Calculated properties

| compound | symmetry | functional | incompressibility [GPa] |
|---|---|---|---|
| rhombohedral MgB₂N₂ | R3̄m, #166 | r2SCAN+rVV10 | 262 |
| In3AlO6 | Ia-3 | r²SCAN | 181 |
| monoclinic NaLiBi₂Se₄ | P2/m, #10 | r2SCAN+rVV10 | 41 |
| trigonal Zr₃Tl₂C₂ | P3̄m1, #164 | r²SCAN | 117 |
| MgTaOsIr | F-43m | r²SCAN | 247 |
| monoclinic Gd(OH)Se | P2₁/m, #11 | r²SCAN | 64 |
| monoclinic RuP₂O₆ | C2/c, #15 | r²SCAN | 82 |
| Mg2TaN3 | C2/c | r²SCAN | 159 |